First-principles data

| Compound | System | Method | Shortest Hf–O bond length [Å] | Maximum Hf–O bond length [Å] | Hf–O(ads) bond length [Å] |
|---|---|---|---|---|---|
| hydroxylated monoclinic HfO2(-111), with 2.3 terminal OH and 2.3 bridging OH per nm² | surface Hf atom (bonded to 6 O, and to O of the adsorbate; 1.5 Å below the adsorbate-free surface's top heavy atom; one of 2 alike) beside intact adsorbed Hf(OiPr)4, coverage 0.57 per nm² | r2SCAN+rVV10 | 2.02 | 2.25 | 2.14 |